Computed values

C₄H₅BrClN₃ in #2, external pressure of 1 GPa
functional: r2SCAN+D3(BJ)
frequency of the lowest Γ-point optical mode (negative values denote imaginary frequencies): 55.12 1/cm

La₂MgSrO₅ in #71
functional: GGA-PBEsol
frequency of the lowest Γ-point optical mode (negative values denote imaginary frequencies): -73.39 1/cm

Sb₂GaP₂As in #44
functional: PET-OMat-S (machine-learned potential)
frequency of the lowest Γ-point optical mode (negative values denote imaginary frequencies): -53.83 1/cm

Pd2CuSn in Fm-3m, on the lattice of Ni2CuSn
functional: r²SCAN
frequency of the lowest Γ-point optical mode (negative values denote imaginary frequencies): 198.6 1/cm

Mg3HgS3Se in Amm2
functional: PET-OMat-S (machine-learned potential)
frequency of the lowest Γ-point optical mode (negative values denote imaginary frequencies): 34.32 1/cm

HfTi₂SrO₆ in #123
functional: MACE-MPA-0 (machine-learned potential)
frequency of the lowest Γ-point optical mode (negative values denote imaginary frequencies): -179.3 1/cm

Al₅Co₂Ti in #10
functional: HSE
frequency of the lowest Γ-point optical mode (negative values denote imaginary frequencies): -83.98 1/cm

SnNb₃Ge₅ in #5
functional: MACE-MPA-0 (machine-learned potential)
frequency of the lowest Γ-point optical mode (negative values denote imaginary frequencies): 104.3 1/cm

FePdAl2 in P4/mmm, on the lattice of FeNiAl2
functional: GGA-PBEsol
frequency of the lowest Γ-point optical mode (negative values denote imaginary frequencies): 179.7 1/cm

CO₂ phase III, external pressure of 4 GPa
functional: r2SCAN+D3(BJ)
frequency of the lowest Γ-point optical mode (negative values denote imaginary frequencies): 94.66 1/cm

CoPt₂Fe in #47
functional: r²SCAN
frequency of the lowest Γ-point optical mode (negative values denote imaginary frequencies): 68.56 1/cm

SrGeS₂ in #123
functional: GAM
frequency of the lowest Γ-point optical mode (negative values denote imaginary frequencies): -203.3 1/cm

Nb₂Na₃S₁₁ in #15
functional: GGA-PBEsol
frequency of the lowest Γ-point optical mode (negative values denote imaginary frequencies): 14.23 1/cm

GeSeTe in #156
functional: optB88-vdW
frequency of the lowest Γ-point optical mode (negative values denote imaginary frequencies): 100.6 1/cm

C₂H₄Sb₄ in #9, external pressure of 3 GPa
functional: r2SCAN+D3(BJ)
frequency of the lowest Γ-point optical mode (negative values denote imaginary frequencies): 56.11 1/cm

Ni₂TaW₅ in #115
functional: PET-OMat-S (machine-learned potential)
frequency of the lowest Γ-point optical mode (negative values denote imaginary frequencies): 75.92 1/cm

CuMo₄Ti in #216
functional: MACE-MPA-0 (machine-learned potential)
frequency of the lowest Γ-point optical mode (negative values denote imaginary frequencies): 17.71 1/cm

CuNiCo₄ in #174
functional: EAM (force field)
frequency of the lowest Γ-point optical mode (negative values denote imaginary frequencies): 130.2 1/cm

HfBi₂CaO₆ in #187
functional: SevenNet-l3i5 (machine-learned potential)
frequency of the lowest Γ-point optical mode (negative values denote imaginary frequencies): -154.9 1/cm

Ta₃C₂ in #63
functional: SevenNet-l3i5 (machine-learned potential)
frequency of the lowest Γ-point optical mode (negative values denote imaginary frequencies): -147.0 1/cm

SnCu₂Sb in #187
functional: vdW-DF2
frequency of the lowest Γ-point optical mode (negative values denote imaginary frequencies): 58.01 1/cm

Pt₇Co₆Fe in #12
functional: EAM (force field)
frequency of the lowest Γ-point optical mode (negative values denote imaginary frequencies): 48.27 1/cm

SnSc₄AsTe₂ in #10
functional: GGA-PBEsol
frequency of the lowest Γ-point optical mode (negative values denote imaginary frequencies): 70.16 1/cm

Zr₅Se₄ in #87
functional: GGA-PBEsol
frequency of the lowest Γ-point optical mode (negative values denote imaginary frequencies): 87.42 1/cm

Ga₃InPNSb₂ in #25
functional: PET-OMAD-S (machine-learned potential)
frequency of the lowest Γ-point optical mode (negative values denote imaginary frequencies): 31.13 1/cm

WMnP₂ in #194
functional: GGA-PBEsol
frequency of the lowest Γ-point optical mode (negative values denote imaginary frequencies): 105.9 1/cm

Al₃Mo₄ in #69
functional: MACE-MPA-0 (machine-learned potential)
frequency of the lowest Γ-point optical mode (negative values denote imaginary frequencies): 44.66 1/cm

gray As in R-3m, +2.4% biaxial strain in the (0001) plane, other dimensions held
functional: DFT-LDA
frequency of the lowest Γ-point optical mode (negative values denote imaginary frequencies): 148.6 1/cm

TaSr₆O₈ in #225
functional: GGA-PBEsol
frequency of the lowest Γ-point optical mode (negative values denote imaginary frequencies): 77.16 1/cm

Sc₂Ba₂O₅ in #14
functional: SevenNet-l3i5 (machine-learned potential)
frequency of the lowest Γ-point optical mode (negative values denote imaginary frequencies): 18.37 1/cm

Al₆InZnCo₈ in #69
functional: MACE-MPA-0 (machine-learned potential)
frequency of the lowest Γ-point optical mode (negative values denote imaginary frequencies): 91.76 1/cm

Cu6Si2O7 in C2/m
functional: MACE-MPA-0 (machine-learned potential)
frequency of the lowest Γ-point optical mode (negative values denote imaginary frequencies): -41.28 1/cm